Calculated properties

formula, case, method, remark, result
H-covered GaN(0001), "neutral Be atom on Ga's site, H on three top atoms in four, 1.05 nm² cell", r²SCAN+rVV10, this method missed its lab check; the polar slab has an unscreened field, "segregation energy from the fifth atomic layer to the top atomic layer (a covered site) (negative if favourable) 0.00 eV; segregation energy from the fifth atomic layer to the top atomic layer (a threefold site) (negative if favourable) -0.56 eV; E_seg (atomic layer 5 → 3, negative if favorable) -0.04 eV"
H-terminated GaN(0001)-(2×2) with N adatoms, "neutral Y atom on Ga's site, 1.05 nm² surface cell", rev-vdW-DF2//r²SCAN+rVV10, r2SCAN+rVV10 missed its lab check, "segregation energy from the fifth atomic layer to the top atomic layer (a covered site) (negative if favourable) 0.37 eV; segregation energy from the fifth atomic layer to the top atomic layer (a site that bears an adatom) (negative if favourable) -1.43 eV; E_seg (atomic layer 5 → 3, negative if favorable) -1.31 eV"